Computed values

TaN(10-11) surface reaction Ta(CH3)2(NH2)Cl2* → Ta(CH3)2(NH)Cl2* + H* (ε phase, N-terminated slab)
functional: r2SCAN+rVV10//rev-vdW-DF2
remark: the same calculation in rev-vdW-DF2 missed its lab check; a bond is so stretched that an adsorbate may be little more than its pieces; the barrier may be far too high, as the path may not begin at the reactant's lowest pose
forward barrier E_a,fwd, referenced to the adsorbed reactant: 1.50 eV

reaction Rh(CH2CHCHCH2)(Cp)* → Rh(CH2CHCHCH2)* + (Cp)* on Rh(111) precovered with 5.7 NH per nm², supercell area of 1.57 nm²
functional: RPBE//rev-vdW-DF2
remark: an adsorbate's ring lies on the surface, and has nearly left its metal; an adsorbed state may be short-lived; the reactant is unbound in this method, so this means little
forward barrier E_a,fwd, referenced to the adsorbed reactant: 0.06 eV

the reaction CH2CHCH* → CHCHCH* + H* on Si/Ti-terminated C54-TiSi2(131) (axes a < b < c)
functional: RPBE//rev-vdW-DF2
forward barrier E_a,fwd, referenced to the adsorbed reactant: 0.84 eV

reaction Ir(EtCp)(chd)* → Ir(chd)* + (EtCp)* on Ir(211) precovered with 7.7 NH per nm², 1.82 nm² cell, chd: 1,3-cyclohexadiene
functional: RPBE//rev-vdW-DF2
remark: an adsorbate's ring lies on the surface, and has nearly left its metal; the reactant is unbound in this method, so this means little
forward barrier E_a,fwd, referenced to the adsorbed reactant: 0.42 eV